Simulation summary

compound  symmetry  case  method  calculated electronic band gap [eV]
ordered Hf0.25Zr0.75O2  No. 121  (100) in-plane biaxial strain of -0.75%  DD-RSH-CAM  6.75
Al1 Mg1 Pt2  No. 123  +1% uniaxial strain parallel to [001]  sX-LDA  0.00
Ga4NAs3  Cm  at 10 GPa  MS0  0.00
Au2 Ga2 Sr1  No. 129  external pressure of 3 GPa  LDA  0.00